Within r²SCAN, Zr$_{2}$RuSi$_{2}$ (Immm, orthorhombic) is found to have a calculated density of 6.746 g/cc, an average nearest-neighbor distance of 2.562 Å, a lattice parameter along the a axis of 3.834 Å, a lattice parameter b of 5.284 Å, a lattice constant c of 8.254 Å and an average distance from the Ru site to its 4 nearest neighbors of 2.395 Å.
Ti2I3Br3 (Amm2) was studied in rev-vdW-DF2, where its calculated density equals 4.683 g/cc, its average nearest-neighbor distance equals 2.646 Å, its lattice parameter along the a axis equals 6.134 Å, its lattice parameter b equals 11.91 Å, its lattice constant c equals 6.953 Å and its average distance from the I site to its 2 nearest neighbors equals 2.776 Å.
Sc4Se3Te3 (R-3m) was studied in r2SCAN+D3(BJ), where its calculated density equals 4.945 g/cc, its average nearest-neighbor distance equals 2.761 Å, its lattice parameter along the a axis equals 3.984 Å, its lattice constant c equals 58.61 Å and its average distance from the Sc site to its 6 nearest neighbors equals 2.831 Å.
Within r²SCAN, CsKNa$_{2}$Zn$_{4}$P$_{4}$ (I4mm, tetragonal) is found to have a calculated density of 3.605 g/cc, an average nearest-neighbor distance of 2.703 Å, a lattice parameter along the a axis of 5.778 Å, a lattice constant c of 16.65 Å and an average distance from the Zn site to its 4 nearest neighbors of 2.497 Å.
Within PBEsol, PuPt$_{3}$ (P4/mmm, tetragonal) (remark: not the ground state) is found to have a calculated density of 20.02 g/cc, an average nearest-neighbor distance of 2.893 Å, a lattice parameter along the a axis of 4.092 Å, a lattice constant c of 4.108 Å and an average distance from the Pt site to its 12 nearest neighbors of 2.897 Å.
Ti$_{4}$CoNi$_{3}$ (P$\bar{1}$, triclinic) (P$\bar{1}$ ordered phase, 38% dissimilar pairs) was studied in r²SCAN, where its calculated density equals 6.624 g/cc, its average nearest-neighbor distance equals 2.491 Å, its lattice parameter along the a axis equals 5.733 Å, its lattice parameter b equals 6.240 Å and its lattice constant c equals 6.242 Å.
LaSm$_{3}$N$_{4}$ (Pm$\bar{3}$m, cubic) (uniaxially strained by -1.2% along [110]) was studied in PBEsol, where its calculated density equals 8.378 g/cc, its average nearest-neighbor distance equals 2.514 Å, its minimum first-shell distance around Sm equals 2.514 Å, its distance from samarium to the furthest atom in its first coordination sphere equals 2.532 Å and its average strain perpendicular to the loading direction equals 0.312 %.
In experiments on Ne (Fm-3m), a = 4.42 Å (fcc). In experiments on Ne (solid, Fm-3m), the density is 1.434 g/cm³ (solid at melting point). Within HSE06+D3, Ne (Fm$\bar{3}$m, cubic) (remark: doubtful: two programs disagree under rVV10) is found to have a calculated density of 1.801 g/cc, an average nearest-neighbor distance of 2.974 Å, a lattice parameter along the a axis of 4.206 Å and an average distance from the Ne site to its 12 nearest neighbors of 2.974 Å.
Within r²SCAN, SrCoS2 (P4/nmm) (remark: doubtful: the cells may be in different spin or electronic states, so their differences needn't come from the stated change) is found to have a calculated density of 4.499 g/cc, an average nearest-neighbor distance of 2.440 Å, a lattice parameter along the a axis of 4.234 Å, a lattice constant c of 8.675 Å and an average distance from the Sr site to its 14 nearest neighbors of 3.306 Å.
PdCoAuIn (Pmmm, orthorhombic) was studied in PBEsol, where its calculated density equals 12.88 g/cc, its average nearest-neighbor distance equals 2.747 Å, its lattice parameter along the a axis equals 3.735 Å, its lattice parameter b equals 4.031 Å, its lattice constant c equals 4.088 Å and its average distance from the Co site to its 12 nearest neighbors equals 2.795 Å.
HfGa$_{2}$F$_{8}$ (C2/m, monoclinic) was studied in HSE06, where its calculated density equals 4.929 g/cc, its average nearest-neighbor distance equals 1.950 Å, its lattice parameter along the a axis equals 8.618 Å, its lattice parameter b equals 7.126 Å, its lattice constant c equals 5.164 Å and its lattice parameter β (conventional cell) equals 93.25 degrees.
Within PBEsol, Cu$_{6}$Si (P4/mmm, tetragonal) is found to have a calculated density of 7.870 g/cc, an average nearest-neighbor distance of 2.389 Å, a lattice parameter along the a axis of 3.972 Å, a lattice constant c of 5.475 Å and a mean distance between the Cu site and its first-shell neighbors of 2.522 Å.